crystal; space group; system; method; remark; electron effective mass m* [m_e]
trigonal BGaN₂; #156; -2% equibiaxial strain in (0001); DFT-LDA; doubtful; 0.52
orthorhombic Cd₄SSe₃; #38; -; DFT (PBEsol); -; 0.06
triclinic C₆H₆Al₂F₂O₄; #2; -; r2SCAN+D3(BJ); -; 1.40
triclinic C₂₈H₂₄N₂O₄S₄; #2; -; optB88-vdW; -; 2.26
Cu4Al2InBS8; C2; -1% biaxial strain in the (001) plane; SCAN; -; 0.29
tetragonal GeSi; #82; -; DFT (PBEsol); doubtful; 0.26
tetragonal calcium hafnium oxide Ca₄Hf₃O₁₀; #139; -; mTASK; -; 0.55
orthorhombic lead gallium tantalum oxide Pb₄GaTaO₈; #65; -; r2SCAN meta-GGA; -; 0.37
tetragonal calcium molybdenum oxide Ca₂MoO₅; #107; -; DFT (PBEsol); doubtful; 3.66
orthorhombic GaS₂SbSe; #36; -; PBEsol+D3(BJ); -; 0.48
Se₃Sn₄Te; -; two-dimensional crystal; HSE06 hybrid DFT; doubtful; 0.10
rhombohedral copper manganese niobium oxide CuMn₂NbO₆; #146; -; vdW-DF-cx; doubtful; 2.66